Crystal; Space group; System; Theory; Remark; Static k value; experimental value
LiZnPO4 (lithium zinc orthophosphate); I-4, No. 82; uniaxial [100] strain of -1%; r²SCAN; -; 6; -
hexagonal magnesium boronitride; -; +3% axial strain along [1-100] at fixed cross-section; r²SCAN; -; 9; -
CuRbS; Cmcm, No. 63; -; r²SCAN; -; 6; -
RbCsH4N2; Pm, No. 6; -; r²SCAN; -; 20; -
Ra4AsP3H4; R3m, No. 160; -; r²SCAN; doubtful; 14; -
NaSrLaBr6; P3; -; r²SCAN; -; 10; -
RhNaCs2F6; Fm-3m, No. 225; (001) biaxial strain, ε = +4.5%; GGA-PBEsol; -; 12; -
InAuSe2; P1, No. 1; -; GGA-PBEsol; -; 15; -
La2Cs2SSe3; P3m1, No. 156; (0001) biaxial strain, ε = -0.75%; GGA-PBEsol; -; 13; -
CdMgSi2S6; R3, No. 146; -; r²SCAN; -; 16; -
Al3Ir3TiHf2Mg3; Imm2, No. 44; (001) biaxial strain, ε = +0.75%; GGA-PBEsol; doubtful; 37; -
Ga3GeCN3; Pm; at 4.5 GPa; r2SCAN+D3(BJ)-ATM; -; 10; -
CaNa2GeCl6; R3, No. 146; (0001) biaxial strain, ε = -1.5%; r²SCAN; -; 14; -
wurtzite-derived zinc silicon nitride; -; (001) biaxial strain, ε = +1%; r2SCAN+D3(BJ); -; 9; -
MgTa2O6 (magnesium ditantalate); Imm2, No. 44; -; r²SCAN; -; 99; MgTa2O6 (P42/mnm): static permittivity 30.3 (ceramic, microwave frequency)
SnCdNa2Br6; R3, No. 146; -; GGA-PBEsol; -; 14; -
CaCsRbH4; I4mm, No. 107; -; r²SCAN; -; 8; -
half-Heusler FeTaSb; F-43m, No. 216; -; GGA-PBEsol; -; 36; -
Ca2SrAs2; P-3m1, No. 164; biaxially strained by +2.4% in the (0001) plane, cell otherwise fixed; GGA-PBEsol; -; 16; -
AcLi2BS4; I-42m, No. 121; -; r²SCAN; -; 11; -
NaHI2; I4/mcm, No. 140; -; GGA-PBEsol; -; 17; -
NaCd2GaSe4; I-4; -; GGA-PBEsol; doubtful; 10; -
SrRa3Se4; Cmmm, No. 65; -; GGA-PBEsol; -; 14; -
RbLiTeBr6; P312; on the lattice of RbLiTeCl6; GGA-PBEsol; -; 9; -
LaAlO3 (lanthanum aluminium oxide); Imma, No. 74; lattice fixed to that of YAlO3; r²SCAN; -; 21; unstrained LaAlO3 (phase not stated): static permittivity 25 (at microwave frequencies)
Hf3Mg2GeO10; Cm, No. 8; -; r²SCAN; -; 14; -
ZnMg3Te4; I-42m, No. 121; -; GGA-PBEsol; -; 9; -
zinc-blende magnesium telluride; -; (001) biaxial strain, ε = +0.8%; GGA-PBEsol; -; 8; unstrained MgTe (β, wurtzite, P63mc): static permittivity 6.1
CsLi2F3; I4/mmm; -; r²SCAN; -; 12; -
PoGa2S4; I4/m, No. 87; biaxially strained by +3.6% in the (001) plane, cell otherwise fixed; r²SCAN; -; 13; -
PbCs2Cl2At2; I4/mmm, No. 139; uniaxial [110] strain of +2%; r²SCAN; -; 12; -
BeRb2Cs2AsP; R3m, No. 160; -; GGA-PBEsol; doubtful; 9; -